First-principles data

RaMgPH (P3m1), -1% biaxial strain parallel to (0001)
functional: PET-MAD-S 1.6+D3(BJ) (machine-learned potential)
lowest optical-branch frequency at the BZ center (negative for an imaginary mode): 107.4 1/cm

Pd3CuSn2 (P4/mmm)
functional: PBEsol
remark: without LO-TO splitting
ω_max(Γ): 181 1/cm

Sc2RuPt (P4/mmm), +2% biaxial strain in the (100) plane
functional: PET-OMAD-S (machine-learned potential)
remark: without LO-TO splitting
ω_max(Γ): 318 1/cm

YGe2TaO8 (I-4m2)
functional: HSE06
theoretical band gap: 5.32 eV

Rb2K3AgO2Te (Pmm2)
functional: HSE06
remark: doubtful: it includes the strain energy of another functional's geometry
E_form: -1.02 eV/atom

LaAlGe2 (P-3m1)
functional: r²SCAN
mean density of states in a window of roughly ±0.2 eV centred on E_F: 0.360 states/eV per atom

Au2CuZn4 (R-3m)
functional: MS-B86bl
theoretical band gap: 0.00 eV

lithium hexafluoroarsenate (Fm-3m), at the lattice parameters of LiPF6
functional: PET-MAD-S 1.6 (machine-learned potential)
lowest optical-branch frequency at the BZ center (negative for an imaginary mode): -112.7 1/cm

ScTaP2 (R-3m), at the lattice parameters of ScZrP2
functional: WC
mean density of states in a window of roughly ±0.2 eV centred on E_F: 0.417 states/eV per atom
Fermi velocity averaged over the Fermi surface: 4.776 10⁵ m/s

Li3RhO4 (Cmmm), -1% biaxial strain parallel to (010)
functional: revPBE0
cell volume per atom: 8.9 A^3/atom

RbNaPtH2 (R3m)
functional: EV93
remark: doubtful
directionally averaged hole effective mass (harmonic mean): 2.675 m_0

Al2AsSb (P3m1), -1% biaxial strain parallel to (0001)
functional: PBEsol
cell volume per atom: 25.5 A^3/atom